Simulation summary

| Crystal | Space group | Method | Result |
|---|---|---|---|
| tetragonal Ca1 Pb1 Te2 | P4/mmm, no. 123 | vdW-DF-cx | volume 33 Å³/atom |
| cubic Ni2 Ta1 | Fd-3m, no. 227 | mBEEF | energy of formation -0.2 eV/atom |